We ran rev-vdW-DF2 on monoclinic TiNiP<sub>2</sub>S<sub>6</sub> in C2, monoclinic and found that its mean atomic volume is 19 Å³/atom.